Calculated properties

monoclinic GaAlO3 (C2/m, no. 12), (20-1) facet, Ga-terminated, with O beneath by r2SCAN meta-GGA -> shift of the outer Ga atoms toward the vacuum, relative to the slab midplane -0.61 Å
Cr(SO4)F (C2/c), (11-1) surface, ending in O over S, O and 2 O by r2SCAN+U -> shift of the outer O atoms toward the vacuum, relative to the slab midplane -0.01 Å
ZrNbO4 (I41md), (110) surface, ending in 2 O over ZrNb by r2SCAN meta-GGA -> shift of the outer O atoms toward the vacuum, relative to the slab midplane 0.07 Å
Ba3Bi2(PO4)4 (C2/c, no. 15), (110) facet, terminated by O (out of 3 O), with 2 O (out of 3 O) and Ba beneath by r2SCAN meta-GGA -> shift of the outer O atoms toward the vacuum, relative to the slab midplane -0.13 Å
Hf5TiN6 (C2/m, no. 12), (001) facet, terminated by half a layer of Hf, with 3 N beneath by r2SCAN meta-GGA -> shift of the outer Hf atoms toward the vacuum, relative to the slab midplane -0.21 Å
Mn3B (Cmcm, no. 63), (021) facet, Mn-terminated, with MnB beneath by r2SCAN meta-GGA -> shift of the outer Mn atoms toward the vacuum, relative to the slab midplane 0.05 Å
Y3Ga9Al2 (Immm, no. 71), (100) facet, Y3Ga9Al2-terminated, with Y3Ga9Al2 beneath by r2SCAN meta-GGA -> shift of the outer Y atoms toward the vacuum, relative to the slab midplane -0.14 Å, shift of the outer Al atoms toward the vacuum, relative to the slab midplane 0.04 Å
BaMnO(BO3) (Pnma, no. 62), (101) facet, terminated by O (out of BaO3), with B, Ba, BaO2 (out of BaO3) and O beneath by r2SCAN+U -> shift of the outer O atoms toward the vacuum, relative to the slab midplane -0.42 Å